{"formula": "diamond cubic Si", "case": "substitutional silver atom, charge 0, spin 1/2, about Cs symmetry, nucleus: Si with 4 Si at 2.35 to 2.37 Å, 2.35 Å from the atom with the most spin, mean of 2 alike", "xc": "PBEsol on HSE06 geometries", "remark": "not the lowest state that a search found; not HSE06's ground state; may be spin-contaminated; sensitive to the k-mesh", "net spin on the atom (in its Voronoi cell) [electrons]": -0.008}
{"formula": "4H-SiC", "case": "complex of phosphorus substituting for carbon and nitrogen substituting for carbon, 4H polytype, charge +1, spin 1/2, on the hexagonal site of C and the hexagonal site of C, about C1 symmetry, nucleus: Si with 3 C at 1.86 to 1.87 Å and 1 N at 1.88 Å, 3.14 Å from the atom with the most spin", "xc": "r2SCAN on HSE06 geometries", "remark": "sensitive to the k-mesh", "net spin on the atom (in its Voronoi cell) [electrons]": 0.020}